Computed values

Crystal & Symmetry & Functional & CIELAB lightness & CIELAB a* & CIE b* & C* \\
\hline
Y2Ag7Al3 & No. 10 & r2SCAN & 76 & 6 & 9 & 10 \\